{"compound": "SiC", "space_group": "P63mc", "system": "inversion domain boundary of the type IDB* on (11-20)", "method": "LDA on r2SCAN geometries", "remark": "not checked against measurements", "planar fault energy [mJ/m²]": 564}
{"compound": "boron monoarsenide", "space_group": "F-43m", "system": "CTB on (111), rotation-type twin, free-carrier density 2×10²⁰ h⁺/cm³", "method": "HSE06 on r2SCAN geometries", "remark": "not checked against measurements; the cell has little or no gap", "planar fault energy [mJ/m²]": 14.0}
{"compound": "MoSi2", "space_group": "I4/mmm", "system": "stacking fault on (110), with a shift of 1/4[1-11]", "method": "PBEsol on r2SCAN geometries", "remark": "the same calculation in r2SCAN missed its lab check", "planar fault energy [mJ/m²]": 291}
{"compound": "aluminum monophosphide", "space_group": "F-43m", "system": "(111) extrinsic stacking fault", "method": "r2SCAN", "remark": "not checked against measurements", "planar fault energy [mJ/m²]": 19.2, "unrelaxed fault energy [mJ/m²]": 20.1}
{"compound": "Si", "space_group": "Fd-3m", "system": "intrinsic stacking fault on (111), under 3% compressive strain along the plane's normal, counting the work against that constant stress", "method": "r2SCAN", "remark": "not checked against measurements", "planar fault energy [mJ/m²]": 86.8}
{"compound": "indium monoarsenide", "space_group": "F-43m", "system": "APB on (110), translated parallel to the fault from the ideal position, 2×10²⁰ conduction electrons per cm³", "method": "r2SCAN", "remark": "not checked against measurements", "planar fault energy [mJ/m²]": 440}
{"compound": "cadmium(II) sulfide", "space_group": "P63mc", "system": "I1 stacking fault on (0001), biaxially compressed by 2% in the plane", "method": "PBEsol on r2SCAN geometries", "remark": "not checked against measurements", "planar fault energy [mJ/m²]": 2.4}
{"compound": "BN", "space_group": "F-43m", "system": "intrinsic stacking fault on (111), with 2×10²⁰ free holes per cm³", "method": "LDA on r2SCAN geometries", "remark": "not checked against measurements", "planar fault energy [mJ/m²]": 189}